Formula & Space group & System & Functional & Energy of substitution [eV] \\
\hline
InGa6P2As5 & Imm2 & Al substituting for Ga (site 5 of 6), 1 in 12 & r²SCAN & -0.38 \\